DFT results

| formula | symmetry | system | functional | remark | vacancy trapping energy of interstitial bromine neglecting zero-point energy (positive when trapping is favorable) [eV] | zero-point-corrected vacancy binding energy E_bind of interstitial Br (ZPE from r2SCAN, positive when binding is favorable) [eV] |
|---|---|---|---|---|---|---|
| Mo3Si | Pm-3n, #223 | bound Br–vacancy pair, with the vacancy on the Mo site,, Br coordinated by 6 Mo and 3 Si | RPBE on rescaled r2SCAN geometries | not checked against measurements; the small cell strains the interstitial, raising its energy | 6.83 | 6.85 |
| RuSi | Pm-3m | Br trapped at a vacancy of Si, Br next to 8 Ru and 6 Si | RPBE on rescaled r2SCAN geometries | not checked against measurements; the small cell strains the interstitial, raising its energy | 5.62 | 5.62 |
| CoSi | P213 | Br trapped at a vacancy of Co, Br next to 7 Si and 6 Co | RPBE on rescaled r2SCAN geometries | not checked against measurements; the small cell strains the interstitial, raising its energy | 3.85 | 3.87 |